DFT results

We ran r2SCAN on Cu2ScAlSe4 [No. 121] and found that its density ρ is 4.674 g cm⁻³, its average nearest-neighbor distance ⟨dNN⟩ is 2.429 Å, its lattice constant a is 5.763 Å, its lattice constant c is 11.02 Å and its mean Sc-site bond distance (CN = 4) is 2.590 Å.
When MnP2 [No. 191] is calculated with PBEsol (remark: not the ground state), the density ρ is 4.996 g cm⁻³, the average nearest-neighbor distance ⟨dNN⟩ is 2.464 Å, the lattice constant a is 4.249 Å, the lattice constant c is 2.484 Å and the mean P-site bond distance (CN = 3) is 2.453 Å.
When SrCa2Ga4O9 [No. 155] is calculated with r2SCAN, the density ρ is 5.260 g cm⁻³, the average nearest-neighbor distance ⟨dNN⟩ is 2.046 Å, the lattice constant a is 5.385 Å, the lattice constant c is 22.28 Å and the mean Ga-site bond distance (CN = 6) is 2.014 Å.
We ran r2SCAN on PNi2GaO6 [No. 146] and found that its density ρ is 5.827 g cm⁻³, its average nearest-neighbor distance ⟨dNN⟩ is 1.804 Å, its lattice constant a is 4.896 Å, its lattice constant c is 12.93 Å and its mean P-site bond distance (CN = 6) is 1.739 Å.
When Sc4AgMg2In [No. 166] is calculated with r2SCAN, the density ρ is 4.280 g cm⁻³, the average nearest-neighbor distance ⟨dNN⟩ is 3.003 Å, the lattice constant a is 4.987 Å, the lattice constant c is 24.38 Å and the mean Mg-site bond distance (CN = 14) is 3.255 Å.
When V3Mn2Al [No. 123] is calculated with r2SCAN, the density ρ is 6.449 g cm⁻³, the average nearest-neighbor distance ⟨dNN⟩ is 2.488 Å, the lattice constant a is 2.866 Å, the lattice constant c is 9.081 Å and the mean Mn-site bond distance (CN = 14) is 2.652 Å.
When ZrRuCo4 [No. 216] (+1% equibiaxial strain in (001)) is calculated with PBEsol, the density ρ is 9.423 g cm⁻³, the average nearest-neighbor distance ⟨dNN⟩ is 2.488 Å, the min. Co–1NN distance is 2.355 Å, the first-shell Co bond distance (max.) is 2.389 Å and the perpendicular strain ε⊥ along the (001) normal is -0.986 %.
We ran r2SCAN on Ta3Pd2PtIn3 [No. 189] and found that its density ρ is 13.52 g cm⁻³, its average nearest-neighbor distance ⟨dNN⟩ is 2.781 Å, its lattice constant a is 7.742 Å, its lattice constant c is 3.065 Å and its mean Ta-site bond distance (CN = 13) is 2.980 Å.
When FeIr3 [No. 221] (uniaxial strain ε = +1.5% along [110]) is calculated with PBEsol, the density ρ is 19.47 g cm⁻³, the average nearest-neighbor distance ⟨dNN⟩ is 2.664 Å, the min. Ir–1NN distance is 2.664 Å, the first-shell Ir bond distance (max.) is 2.705 Å and the mean strain normal to the load axis is -0.344 %. Experiment gives unstrained FeIr3 (chengdeite, Pm-3m) a density of 19.3 g/cm³ (X-ray density).
We ran r2SCAN on ScPtNS [No. 123] and found that its density ρ is 8.279 g cm⁻³, its average nearest-neighbor distance ⟨dNN⟩ is 2.369 Å, its lattice constant a is 3.350 Å, its lattice constant c is 5.114 Å and its mean Pt-site bond distance (CN = 6) is 2.431 Å.
We ran r2SCAN on VGe2 [P6222] and found that its density ρ is 7.536 g cm⁻³, its average nearest-neighbor distance ⟨dNN⟩ is 2.584 Å, its lattice constant a is 4.777 Å, its lattice constant c is 6.563 Å and its min. NN distance for V is 2.588 Å. Measurements on it find a = 4.806, c = 6.634 Å (C40 (CrSi2 type), metastable, synthesized at high pressure, X-ray powder diffraction).
We ran r2SCAN on BaCaZr2O6 [No. 38] and found that its density ρ is 5.215 g cm⁻³, its average nearest-neighbor distance ⟨dNN⟩ is 2.162 Å, its lattice constant a is 8.299 Å, its lattice parameter b is 5.863 Å, its lattice constant c is 5.965 Å and its mean Zr-site bond distance (CN = 6) is 2.092 Å.
We ran r2SCAN on Pb3Zn2Te5 [R-3m] and found that its density ρ is 7.697 g cm⁻³, its average nearest-neighbor distance ⟨dNN⟩ is 3.050 Å, its lattice constant a is 4.361 Å, its lattice constant c is 54.63 Å and its mean Zn-site bond distance (CN = 6) is 2.940 Å.
When AgBiTe2 [R-3m] (started as P-3m1) is calculated with r2SCAN, the density ρ is 8.034 g cm⁻³, the average nearest-neighbor distance ⟨dNN⟩ is 3.060 Å, the lattice constant a is 4.415 Å, the lattice constant c is 21.02 Å and the min. NN distance for Bi is 3.163 Å. Experiment gives AgBiTe2 (room-temperature phase, hexagonal) a density of 8.3 g/cm³ (298 K, not thermodynamically stable, X-ray).
When Co3Ga2B2 [Cmmm] is calculated with PBEsol, the density ρ is 8.296 g cm⁻³, the average nearest-neighbor distance ⟨dNN⟩ is 2.109 Å, the lattice constant a is 2.946 Å, the lattice parameter b is 16.83 Å, the lattice constant c is 2.727 Å and the mean Ga-site bond distance (CN = 14) is 2.629 Å.
We ran rVV10 on NbMn2Te6 [No. 12] and found that its density ρ is 6.719 g cm⁻³, its average nearest-neighbor distance ⟨dNN⟩ is 2.676 Å, its lattice constant a is 15.07 Å, its lattice parameter b is 3.771 Å, its lattice constant c is 8.949 Å and its β (conventional cell) is 109.7 deg.
We ran r2SCAN on Fe7Co9 [No. 139] and found that its density ρ is 8.659 g cm⁻³, its average nearest-neighbor distance ⟨dNN⟩ is 2.470 Å, its lattice constant a is 7.218 Å, its lattice constant c is 6.782 Å and its mean Co-site bond distance (CN = 12) is 2.501 Å.
When CsNaTa2O6 [Amm2] is calculated with PBEsol, the density ρ is 7.783 g cm⁻³, the lattice constant a is 8.004 Å, the lattice parameter b is 5.715 Å, the lattice constant c is 5.726 Å and the mean Cs-site bond distance (CN = 12) is 2.911 Å.
We ran r2SCAN on TiRhCoPb [No. 216] (remark: not the ground state) and found that its density ρ is 11.00 g cm⁻³, its average nearest-neighbor distance ⟨dNN⟩ is 2.734 Å, its lattice constant a is 6.314 Å and its mean Pb-site bond distance (CN = 8) is 2.734 Å.
We ran r2SCAN on AgAlPbTe4 [No. 82] and found that its density ρ is 5.801 g cm⁻³, its average nearest-neighbor distance ⟨dNN⟩ is 2.697 Å, its lattice constant a is 6.369 Å, its lattice constant c is 12.03 Å and its mean Pb-site bond distance (CN = 4) is 2.895 Å.
We ran r2SCAN on K3Mg2F7 [No. 139] and found that its density ρ is 3.010 g cm⁻³, its average nearest-neighbor distance ⟨dNN⟩ is 2.158 Å, its lattice constant a is 3.960 Å and its mean Mg-site bond distance (CN = 6) is 1.984 Å.
We ran r2SCAN on MgTi3Ir4 [No. 166] and found that its density ρ is 13.08 g cm⁻³, its average nearest-neighbor distance ⟨dNN⟩ is 2.641 Å, its lattice constant a is 4.384 Å, its lattice constant c is 21.45 Å and its mean Ir-site bond distance (CN = 14) is 2.863 Å.
We ran r2SCAN on TiIr2Ge [No. 225] and found that its density ρ is 14.24 g cm⁻³, its average nearest-neighbor distance ⟨dNN⟩ is 2.674 Å, its lattice constant a is 6.176 Å and its mean Ti-site bond distance (CN = 8) is 2.674 Å.
We ran r2SCAN on Pb2CaNAs [No. 123] and found that its density ρ is 7.677 g cm⁻³, its average nearest-neighbor distance ⟨dNN⟩ is 2.630 Å, its lattice constant a is 4.986 Å, its lattice constant c is 4.729 Å and its mean Pb-site bond distance (CN = 2) is 2.493 Å.
When Hf2VS4Te2 [No. 156] is calculated with r2SCAN+D3(BJ), the density ρ is 6.216 g cm⁻³, the average nearest-neighbor distance ⟨dNN⟩ is 2.555 Å, the lattice constant a is 3.639 Å, the lattice constant c is 18.44 Å and the mean V-site bond distance (CN = 3) is 2.365 Å.
We ran r2SCAN on V4MnMo3 [No. 123] (P4/mmm-ordered, unlike-pair fraction 50%) and found that its density ρ is 8.270 g cm⁻³ and its average nearest-neighbor distance ⟨dNN⟩ is 2.601 Å.
When Ti2CoPtSi2 [No. 160] is calculated with r2SCAN, the density ρ is 7.107 g cm⁻³, the average nearest-neighbor distance ⟨dNN⟩ is 2.403 Å, the lattice constant a is 4.007 Å, the lattice constant c is 20.46 Å and the mean Pt-site bond distance (CN = 7) is 2.511 Å.
When Mg2ZnAl2 [No. 10] is calculated with PBEsol, the density ρ is 3.071 g cm⁻³, the average nearest-neighbor distance ⟨dNN⟩ is 2.779 Å and the mean Zn-site bond distance (CN = 12) is 2.992 Å.
When L12 TiPt3 [Pm-3m] (-2% uniaxial strain along [110]) is calculated with r2SCAN, the density ρ is 17.54 g cm⁻³, the average nearest-neighbor distance ⟨dNN⟩ is 2.720 Å, the min. Pt–1NN distance is 2.720 Å, the first-shell Pt bond distance (max.) is 2.781 Å and the mean strain normal to the load axis is 0.586 %.
We ran r2SCAN+D3(BJ) on ReSSe [No. 8] and found that its density ρ is 8.582 g cm⁻³, its average nearest-neighbor distance ⟨dNN⟩ is 2.421 Å, its lattice constant a is 13.02 Å, its lattice parameter b is 3.080 Å, its lattice constant c is 5.824 Å and its β (conventional cell) is 99.85 deg.
When Na2ZnGeTe4 [No. 82] is calculated with HSE06, the density ρ is 4.227 g cm⁻³, the average nearest-neighbor distance ⟨dNN⟩ is 2.733 Å, the lattice constant a is 7.148 Å, the lattice constant c is 10.68 Å and the mean Ge-site bond distance (CN = 4) is 2.588 Å.
When Ni4BPb [P4/mmm] is calculated with r2SCAN, the density ρ is 9.767 g cm⁻³, the average nearest-neighbor distance ⟨dNN⟩ is 2.186 Å, the lattice constant a is 3.428 Å, the lattice constant c is 6.550 Å and the mean Pb-site bond distance (CN = 8) is 2.705 Å.